DFT results

| formula | functional | result |
|---|---|---|
| Ca5Si3 on Si(111) | r2SCAN with HSE06 band edges | Schottky barrier Φ_n 0.638 eV; Schottky barrier Φ_p 0.481 eV |
| LaOCl on SnS | HSE06 with r2SCAN's spin-orbit shift | calculated band gap of SnS 2.13 eV; calculated band gap of LaOCl 5.90 eV |